First-principles data

According to PBEsol, Mg2Cd2S3Te (P3m1, #156) has a calculated gap between filled and empty levels of 0.192 eV and a calculated widest gap near the Fermi level of 0.273 eV. According to r2SCAN, a (1 0 0) slab of La2Ni2Zn (Immm, #71) (8.6 Å film) has a surface energy of 1.04 J/m². According to optB86b-vdW, a neutral calcium-site vacancy (5-fold site) in BaCa3Pd (I4mm, #107) (25-atom cell, from the pure elements) (remark: doubtful: it includes the strain energy of another functional's geometry) has a formation energy of 1.04 eV. According to PBEsol+SOC, oxygen-site arsenic (4-fold site) in lakargiite (CaZrO3) (1 in 24) has a net spin moment of the cell of 0.995 μB, a largest spin moment on one atom of 0.321 μB and a largest orbital moment on one atom, in size of 0.044 μB. At the r2SCAN level, Pd2Au3In3 (P31m) shows a density of states within about 0.4 eV of the Fermi level of 0.229 states/eV per atom. At the r2SCAN level, a neutral N vacancy in LiSr4B3N6 (Im-3m) (28-atom cell) shows a net spin moment of the cell of 1 μB and a largest spin moment on one atom of 0.086 μB. At the rev-vdW-DF2 level, neutral hydrogen at an interstitial site in ordered Rb0.8K0.2I (Immm, #71) (30-atom cell) shows a calculated widest gap near the Fermi level of 1.340 eV and a calculated gap between filled and empty levels of 1.340 eV. According to r2SCAN, a (1 1 0) slab of MgSc5Ni4 (P4/mmm, #123) (6.7 Å film) has a surface energy of 1.35 J/m².